Q: What does HSE06@PBE give for GeO6SiSn in #1 (biaxially strained by -3% in the (001) plane)?
A: The calculated band gap Eg is 4.92 eV.

Task: estimate the PBE result for Cu2MgO6Si2 in #148 (remark: doubtful).
Answer: calculated band gap Eg 1.09 eV

Task: estimate the PBE0@PBE result for a sheet of Bi2Te2S (+1% biaxial strain in its plane).
Answer: calculated band gap Eg 1.98 eV

Q: What does HSE06 give for InBiS2 in P-6m2?
A: The calculated band gap Eg is 0.00 eV.

Task: estimate the PBEsol result for Br2InK in #164.
Answer: calculated band gap Eg 2.44 eV

Task: estimate the PBEsol result for AgFeLiTe2 in #12 (P = 3 GPa) (remark: not the ground state).
Answer: calculated band gap Eg 0.00 eV

Q: What does SCAN give for MnRu2Si in Fm-3m (on the lattice of MnCo2Si)?
A: The calculated band gap Eg is 0.00 eV.

Q: What does r²SCAN give for NSeTa in #14 (uniaxial [010] strain of +1.6%)?
A: The calculated band gap Eg is 0.00 eV.

Q: What does r2SCANh give for CsI3Mg in #194 (lattice fixed to that of CsMnI3)?
A: The calculated band gap Eg is 4.30 eV.
In the lab, unstrained CsI3Mg (CsNiCl3 type, P63/mmc) shows a band gap of 4.8 eV (approximate value).

Q: What does PBE give for GeO8Si2Sn in #156?
A: The calculated band gap Eg is 2.44 eV.

Task: estimate the HSE06@PBE result for BaSr2Sn3O9 in P4/mmm (+1.6% biaxial strain in the (001) plane).
Answer: calculated band gap Eg 2.63 eV

Q: What does HSE06@PBE give for B3NP2 in #44 (biaxially strained by +3% in the (100) plane)?
A: The calculated band gap Eg is 1.35 eV.